r2SCAN meta-GGA gives GaAlO3 (space group Cm, monoclinic) a volume of 13.1 Å³ per atom.
DFT (PBEsol) gives MgGa2GeN4 (space group Pm, monoclinic) a volume of 11.6 Å³ per atom.
HSE06 hybrid DFT predicts that Sr2SnO4 (space group P21/m) has a volume of 18.0 Å³ per atom.
HSE06 hybrid DFT gives Cs2AuCdI (space group P4/nmm, tetragonal) (under 8 GPa) a volume of 31.4 Å³ per atom.
DFT (PBEsol) predicts that Hf3SnS8 (space group P2) has a volume of 21.5 Å³ per atom.
r2SCAN meta-GGA gives AlB2PAs2 (space group Imm2) (at 5 GPa) a volume of 15.2 Å³ per atom.
GFN1-xTB (tight binding) gives In2Ga2AlP5 (space group Imm2, orthorhombic) a volume of 23.4 Å³ per atom.
DFT-LDA gives Al3P2As (space group Pmn21, orthorhombic) a volume of 20.8 Å³ per atom.